Crystal & Symmetry & System & Theory & Electronic DOS in a window of about ±0.4 eV centered on the Fermi energy [states/eV per atom] \\
\hline
tetragonal CaGa$_4$ & I4/mmm, #139 & Sr$_\text{Ca}$, 1/9 substitution & r²SCAN & 0.222 \\